{"compound": "HF adsorbed on bare Si0.5Ge0.5(100), with buckled dimers (p(2×2))", "system": "coverage 0.82 per nm², intact", "method": "r2SCAN+rVV10", "remark": "one random arrangement of the alloy", "d_min(F_ads-Si_surf) [Å]": 2.34, "maximum change in F–H bond length upon adsorption [Å]": 0.033}
{"compound": "F2 adsorbed on the clean, buckled-dimer Si(100)-p(2×2) surface", "system": "coverage 0.85 per nm², reacted: split into 2 × F (on Si), 1 F-F bond opened", "method": "r2SCAN+rVV10", "d_min(F_ads-Si_surf) [Å]": 1.61}
{"compound": "RhF6 adsorbed on Si-terminated MnP-type RhSi(011) (axes b < a < c)", "method": "rev-vdW-DF2", "d_min(F–Si), adsorbate F to surface Si [Å]": 1.67, "d_min(F–Rh), adsorbate F to surface Rh [Å]": 2.26, "maximum Rh-F bond length within the adsorbate [Å]": 2.25}
{"compound": "XeF2 adsorbed on the clean Si-Co-Si-terminated CoSi2(111) surface", "system": "coverage 0.91 per nm², reacted: split into Xe (unbound) and 2 × F (on Si), 2 Xe-F bonds opened", "method": "r2SCAN+rVV10", "d_min(F_ads-Si_surf) [Å]": 1.61}